First-principles data

We ran rev-vdW-DF2 on Ga(iPr)3 adsorbed on bare Cu(111) (coverage 0.67 per nm², intact) (remark: at best metastable, as a reacted form is lower in r2SCAN+rVV10) and found that its minimum Ga-Cu distance between adsorbate Ga and surface Cu is 2.84 Å.